r2SCAN+rVV10 predicts that Cd2Zn5Fe2S10 (space group Pma2) has a net magnetic moment of 0.0 μB/atom.
DFT-r2SCAN predicts that Mg3TaO5 (space group Cm) has a net magnetic moment of 0.0 μB/atom.
r2SCAN+rVV10 predicts that Ti2AuZnSb3 (space group P42/mmc) (remark: the magnetic order is undecided) has a net magnetic moment of 0.0 μB/atom.
DFT-r2SCAN predicts that Sc6Ir2B (space group C2/m) has a net magnetic moment of 0.0 μB/atom.
DFT-r2SCAN gives lithium nitridoferrate(III) (space group Cmce) a net magnetic moment of 0.0 μB/atom.
DFT-r2SCAN gives In4(C4H10S)F12·H2O (space group P1) a net magnetic moment of 0.0 μB/atom.
DFT-r2SCAN predicts that Mo4As3 (space group C2/m) has a net magnetic moment of 0.0 μB/atom.
r2SCAN+U predicts that GdY3RuCl5 (space group P1) (remark: the magnetic order is undecided) has a net magnetic moment of 0.3 μB/atom.